| crystal | space group | theory | birefringence at 589 nm | refractive index at 589 nm | computed height of the onset of absorption above the band gap [eV] | observed |
|---|---|---|---|---|---|---|
| AgLi3Te4 | Pnma | an independent-particle absorption spectrum (r2SCAN+rVV10, shifted to HSE06's gap) | 1.650 | 3.93 | 0.21 | - |
| SnF3 | R-3 | an independent-particle absorption spectrum (r2SCAN, shifted to HSE06's gap) | 0.020 | 1.65 | 0.26 | - |
| Sn2Rb3Br9 | P3m1 | an independent-particle absorption spectrum (r2SCAN+rVV10, shifted to HSE06's gap) | 0.080 | 1.30 | 0.20 | - |
| ZrInRbBr6 | R3 | an independent-particle absorption spectrum (r2SCAN+rVV10, shifted to HSE06's gap) | 0.057 | 2.18 | 0.18 | - |
| Sn6SiO8 | F-43m | an independent-particle absorption spectrum (r2SCAN+rVV10, shifted to HSE06's gap) | 0.000 | 2.42 | 0.57 | - |
| Sn3SiS2F6 | P31m | an independent-particle absorption spectrum (r2SCAN+rVV10, shifted to HSE06's gap) | 0.217 | 2.58 | 0.41 | - |
| Cs3Sb2Br9 | P-3m1 | an independent-particle absorption spectrum (r2SCAN+rVV10, shifted to HSE06's gap) | 0.019 | 2.44 | 0.04 | - |
| Cs6S3Br7 | P2 | an independent-particle absorption spectrum (r2SCAN+rVV10, shifted to HSE06's gap) | 0.334 | 1.97 | 0.12 | - |
| UIn2Ba3O9 | P-3m1 | an independent-particle absorption spectrum (r2SCAN+rVV10, shifted to HSE06's gap) | 0.022 | 2.06 | 0.88 | - |
| BaHgO2 | R-3m | an independent-particle absorption spectrum (r2SCAN+rVV10, shifted to HSE06's gap) | 0.324 | 1.95 | 0.08 | - |
| Sn8Ga5KO16 | I-4 | an independent-particle absorption spectrum (r2SCAN, shifted to HSE06's gap) | 0.042 | 1.98 | 0.08 | - |
| tetragonal TiSrO3 | - | an independent-particle absorption spectrum (r2SCAN, shifted to HSE06's gap) | 0.001 | 2.32 | 0.34 | TiSrO3 (cubic, Pm-3m): refractive index = 2.409 (at 589 nm, synthetic); TiSrO3 (phase not stated): size of the birefringence = 0.0024 (single crystal, fully 18O-substituted, approximate low-temperature maximum, under 1.40 kV/cm along [110], rotating analyzer) |
| Ta2Sn2O7 | I41md | an independent-particle absorption spectrum (r2SCAN, shifted to HSE06's gap) | 0.075 | 2.58 | 0.16 | - |
| AuK2Sb | Cmcm | an independent-particle absorption spectrum (r2SCAN+rVV10, shifted to HSE06's gap) | 1.542 | 3.65 | 0.40 | - |
| SnAu2K2S4 | P-1 | an independent-particle absorption spectrum (r2SCAN+rVV10, shifted to HSE06's gap) | 0.152 | 2.38 | 0.47 | - |
| Sb4O5 | I-4m2 | an independent-particle absorption spectrum (r2SCAN, shifted to HSE06's gap) | 0.012 | 2.27 | 0.19 | - |